HSE06+SOC run on In0.5Ga0.5As0.125Sb0.875/InxAl1−xSb (x = 0.9375) (substrate: In0.5625Al0.4375Sb(001)) (remark: a layer has next to no gap) finished: electron barrier from the first layer into the second = 0.271 eV, hole barrier from the first layer into the second = -0.0357 eV, theoretical first layer's gap = -0.00297 eV, theoretical second layer's gap = 0.232 eV
HSE06+SOC run on In0.1875Al0.8125N/Al0.0625Ga0.9375N on GaN(0001) finished: electron barrier from the first layer into the second = -0.234 eV, theoretical first layer's gap = 3.67 eV, theoretical second layer's gap = 3.35 eV